Simulation summary

ordered Mg₀.₅Zn₀.₅O in P4/mmm | DFT (LDA) | V/N 9.4 Å3/atom
LaCuPb in P6₃/mmc | DFT-PBEsol | ΔH_f -0.42 eV atom⁻¹